Computed values

B6N3As2P (Cm, #8) by optB88-vdW -> calculated band gap 0.16 eV
Ge2Si5C (I-4), (100) surface, 10.5 Å film by SCAN -> electron affinity 4.50 eV
Hf3S5Te (Cm, #8), 2D slab, 1 layer by PBE+D3(BJ) -> formation energy -1.45 eV/atom
NiAgIn (P3m1, #156) by DFT-PBEsol -> formation energy -0.01 eV/atom